DFT results

compound & system & functional & remark & harmonic frequency [cm-1] \\
\hline
α-cristobalite SiO2(101) surface with 4.9 single silanol groups per nm² & gain peak (mostly the rock of CH3 bonded to N) in the infrared difference spectrum (after less before, reacting groups only, field normal to the surface, 20 cm-1 line width) of the step O-H* + Mo(NMe2)4 → O-Mo(NMe2)3* + HNMe2, cell area 1.6 nm² & r²SCAN+rVV10 & such values missed their lab check in r2SCAN+rVV10; the product may have lower forms & 1261 \\